First-principles data

| compound | space group | theory | K$_{0}$ [GPa] |
|---|---|---|---|
| tetragonal CaNi$_{2}$Zn$_{2}$ | I4/mmm, No. 139 | DFT (PBEsol) | 93 |
| monoclinic ZnTeO$_{4}$ | P2/c, No. 13 | DFT (PBEsol) | 139 |